Calculated properties

| Formula | Space group | Case | Method | Remark | Transition level above valence band (+1/-1) [eV] | Transition level below conduction band (+1/-1) [eV] | Transition level above valence band (-1/-3) [eV] | Transition level below conduction band (-1/-3) [eV] |
|---|---|---|---|---|---|---|---|---|
| K-phase YSiO2N | C2/c | point defect N_{Si}, on the 8f position with (x, y, z) = (0.22, 0.46, 0.12) | r²SCAN with HSE06 band edges | further charges may be stable; By its imaginary polar vibration the perfect crystal would distort at 0 K, and these numbers are for the undistorted form | 2.41 | 3.36 | 3.68 | 2.09 |